Formula	Symmetry	System	Functional	Result
La2AsBi	R-3m	-	MS-PBEl	D(E) averaged from about 0.2 eV below to about 0.2 eV above E_F 0.146 states/eV per atom
NbMoAs2	P3m1	-	mBEEF	D(E) averaged from about 0.2 eV below to about 0.2 eV above E_F 0.499 states/eV per atom
TaNbAsP	Pmm2	-3% biaxial strain in the (001) plane, other dimensions held	r2SCAN-L	D(E) averaged from about 0.2 eV below to about 0.2 eV above E_F 0.119 states/eV per atom; strain energy 48.32 meV/atom; average in-plane normal stress (+ tensile, − compressive) -16.11 GPa
Pd2Cu	I4/mmm	on the lattice of Au2Cu	GGA-PBEsol	D(E) averaged from about 0.2 eV below to about 0.2 eV above E_F 1.499 states/eV per atom; mean magnitude of the group velocity on the Fermi surface 2.609 10⁵ m/s; polarization-averaged intraband plasma energy 5.490 eV; bare in-plane plasma frequency ω_p,ab 5.639 eV; Drude plasma energy ħω_p along the c axis 5.179 eV; ρ × λ (directional average) 7.615 10⁻¹⁶ Ω m²
TiMoGe	P4/nmm	-	r2SCAN+SOC	D(E) averaged from about 0.2 eV below to about 0.2 eV above E_F 0.766 states/eV per atom
TaCo2B4	Immm	-	r2SCAN meta-GGA	D(E) averaged from about 0.2 eV below to about 0.2 eV above E_F 0.252 states/eV per atom
WTa2	P-1	-	TM	D(E) averaged from about 0.2 eV below to about 0.2 eV above E_F 0.951 states/eV per atom
Ti2AlC MAX phase	P63/mmc	-	GGA-PBEsol	D(E) averaged from about 0.2 eV below to about 0.2 eV above E_F 0.333 states/eV per atom
SnSi3	P2/m	on the lattice of GeSi3	r2SCAN+rVV10	D(E) averaged from about 0.2 eV below to about 0.2 eV above E_F 0.051 states/eV per atom
NbCr2C2	R-3m	+1.5% uniaxial strain along [1-100]	DFT-LDA	D(E) averaged from about 0.2 eV below to about 0.2 eV above E_F 0.876 states/eV per atom; strain energy 2.881 meV/atom; longitudinal stress in uniaxial tension (+) or compression (−) 5.774 GPa
Cu2CdPbS2Se2	C2	on the lattice of Cu2CdGeS2Se2	GGA-PBEsol	D(E) averaged from about 0.2 eV below to about 0.2 eV above E_F 0.152 states/eV per atom
TiIrCu	Cmcm	-	DFT-LDA	D(E) averaged from about 0.2 eV below to about 0.2 eV above E_F 0.684 states/eV per atom
Ta3Cr2	I4/mmm	on the lattice of Ta3Mo2	GGA-PBEsol	D(E) averaged from about 0.2 eV below to about 0.2 eV above E_F 1.297 states/eV per atom
RhNiCd2	P4/mmm	-	WC	D(E) averaged from about 0.2 eV below to about 0.2 eV above E_F 0.382 states/eV per atom; mean magnitude of the group velocity on the Fermi surface 4.882 10⁵ m/s
Ni7Al	I4/mmm	-1.5% biaxial strain in the (100) plane	GGA-PBEsol	D(E) averaged from about 0.2 eV below to about 0.2 eV above E_F 1.277 states/eV per atom; electron spin polarization in an energy window around E_F -66.99 %; highest spin moment of any atom 0.469 μ_B; strain energy 4.241 meV/atom; average in-plane normal stress (+ tensile, − compressive) -4.425 GPa
HfTa2NbC4	Pmm2	-	DFT-LDA	D(E) averaged from about 0.2 eV below to about 0.2 eV above E_F 0.322 states/eV per atom
TiB3N4	Pm	-	HSE06 hybrid DFT	D(E) averaged from about 0.2 eV below to about 0.2 eV above E_F 0.142 states/eV per atom; modulus of rigidity (Hill average) 171.4 GPa; Young's modulus (Voigt–Reuss–Hill average) 422.9 GPa; Voigt-Reuss-Hill Poisson ratio ν_VRH 0.234; longitudinal sound speed in the polycrystalline material 11.57 km s⁻¹; aggregate shear-wave velocity V_S 6.819 km s⁻¹
HfAu5Al	P4/mmm	on the lattice of HfPt5Al	r2SCAN meta-GGA	D(E) averaged from about 0.2 eV below to about 0.2 eV above E_F 0.521 states/eV per atom
Ca4Ni	Pm-3m	-	r2SCAN-L	D(E) averaged from about 0.2 eV below to about 0.2 eV above E_F 0.716 states/eV per atom
InSb3P2As2	Cm	on the lattice of InGa3P2As2	PBEsol+D3(BJ)	D(E) averaged from about 0.2 eV below to about 0.2 eV above E_F 0.387 states/eV per atom
Ta3Ru4Cu	Pmmm	+4.5% uniaxial strain along [001]	GGA-PBEsol	D(E) averaged from about 0.2 eV below to about 0.2 eV above E_F 0.381 states/eV per atom; strain energy 20.84 meV/atom; longitudinal stress in uniaxial tension (+) or compression (−) 10.19 GPa
YRuAl2	Cmcm	on the lattice of YCoAl2	optB86b-vdW	D(E) averaged from about 0.2 eV below to about 0.2 eV above E_F 0.677 states/eV per atom
Pd3Cd	Pm-3m	-	GGA-PBEsol	D(E) averaged from about 0.2 eV below to about 0.2 eV above E_F 0.948 states/eV per atom
Zr2Se3Te	P3m1	on the lattice of Pt2Se3Te	rev-vdW-DF2	D(E) averaged from about 0.2 eV below to about 0.2 eV above E_F 0.230 states/eV per atom
Mg3Pt2Au	P4/mmm	+1.5% biaxial strain in the (110) plane, other dimensions held	AM05	D(E) averaged from about 0.2 eV below to about 0.2 eV above E_F 0.254 states/eV per atom; strain energy 5.619 meV/atom; average in-plane normal stress (+ tensile, − compressive) 3.629 GPa
Nb2Au	I4/mcm	-	rev-vdW-DF2	D(E) averaged from about 0.2 eV below to about 0.2 eV above E_F 0.985 states/eV per atom
ZrNbCO	P4/mmm	-	SCAN+rVV10	D(E) averaged from about 0.2 eV below to about 0.2 eV above E_F 0.371 states/eV per atom; mean magnitude of the group velocity on the Fermi surface 7.768 10⁵ m/s
La2YO3	P-3m1	-2.4% biaxial strain in the (0001) plane	DFT-LDA	D(E) averaged from about 0.2 eV below to about 0.2 eV above E_F 0.436 states/eV per atom; strain energy 10.96 meV/atom; average in-plane normal stress (+ tensile, − compressive) -4.770 GPa
hexagonal PdTe	-	-	AM05	D(E) averaged from about 0.2 eV below to about 0.2 eV above E_F 0.506 states/eV per atom; mean magnitude of the group velocity on the Fermi surface 5.919 10⁵ m/s
HfTaAl2	P4/mmm	-	optB88-vdW	D(E) averaged from about 0.2 eV below to about 0.2 eV above E_F 0.618 states/eV per atom
Ta4Au	I4/m	+2% biaxial strain in the (110) plane, other dimensions held	HISS	D(E) averaged from about 0.2 eV below to about 0.2 eV above E_F 0.672 states/eV per atom; strain energy 19.87 meV/atom; average in-plane normal stress (+ tensile, − compressive) 8.520 GPa
ZrMoSe3Te	P3m1	-	HSE06 hybrid DFT	D(E) averaged from about 0.2 eV below to about 0.2 eV above E_F 0.262 states/eV per atom